V2CP MAX phase by DFT (r2SCAN) => unscreened plasma frequency ωp from the r²SCAN functional 4.18 eV, electrical resistivity of a square nanowire 8 nm wide at 300 K (r2SCAN) 28.2 uOhm cm, electrical resistivity due to phonon scattering at 77 K, calculated with Ziman's formula and the r2SCAN functional 1.07 uOhm cm, temperature coefficient of the phonon-limited resistivity at 300 K in r2SCAN 0.46 % per K, Drude relaxation time at 300 K (r2SCAN) 14.5 fs, resistivity ratio of the least conductive to the most conductive direction at the r2SCAN level 1.47
Hf3Te2 in #139 by DFT (r2SCAN) => unscreened plasma frequency ωp from the r²SCAN functional 2.99 eV, electrical resistivity of a square nanowire 8 nm wide at 300 K (r2SCAN) 61.2 uOhm cm, electrical resistivity due to phonon scattering at 77 K, calculated with Ziman's formula and the r2SCAN functional 13.21 uOhm cm, temperature coefficient of the phonon-limited resistivity at 300 K in r2SCAN 0.34 % per K, Drude relaxation time at 300 K (r2SCAN) 8.9 fs, ρ_max/ρ_min over crystal directions 11.41
Ni2YLiAs2 in #164 by DFT (r2SCAN) => unscreened plasma frequency ωp from the r²SCAN functional 4.82 eV, electrical resistivity of a square nanowire 8 nm wide at 300 K (r2SCAN) 31.3 uOhm cm, electrical resistivity due to phonon scattering at 77 K, calculated with Ziman's formula and the r2SCAN functional 3.40 uOhm cm, phonon-limited TCR at 300 K 0.36 % per K, Drude relaxation time at 300 K (r2SCAN) 10.1 fs, resistivity ratio of the least conductive to the most conductive direction at the r2SCAN level 1.29